{"compound": "layered hexagonal AlN co-doped with 8.33 cat% Zn and 8.33 cat% Zr, held flat", "system": "clamped to the wurtzite phase's (0001) plane at +2% biaxial strain, one quasi-random Al40Zn4Zr4N48 cell", "method": "r2SCAN meta-GGA", "remark": "the same calculation in HSE06 missed its lab check", "calculated bandgap energy (counting any defect levels) [eV]": 2.23}
{"compound": "wurtzite AlN alloyed with B and Gd at 8.33% and 8.33% of the cation sites, respectively", "system": "stress-free, one quasi-random Al40B4Gd4N48 cell, uniform polarization reversal through the layered hexagonal structure", "method": "HSE06 on r²SCAN+rVV10 geometries", "remark": "4f levels left out", "calculated bandgap energy (at the transition state) [eV]": 3.70}
{"compound": "ZrO2 in the tetragonal P42/nmc structure with Ga replacing 12.5% of the cations, charge-balanced by vacancies on 3.12% of the O sites", "system": "clamped to the polar phase's (001) plane at -2% biaxial strain, in its own lowest orientation, one quasi-random Zr28Ga4O62 cell", "method": "HSE06 on r²SCAN+rVV10 geometries", "remark": "not checked against measurements; the tetragonal cell is distorted, and is tetragonal only on average", "calculated bandgap energy (counting any defect levels) [eV]": 5.36}
{"compound": "Ca/Ti co-doped rocksalt Al0.67Sc0.33N with 2.08% Ca and 2.08% Ti on the cation sites", "system": "stress-free, one quasi-random Al30Sc16TiCaN48 cell", "method": "DFT (PBEsol)", "remark": "the same calculation in HSE06 missed its lab check", "calculated bandgap energy (counting any defect levels) [eV]": 0.85}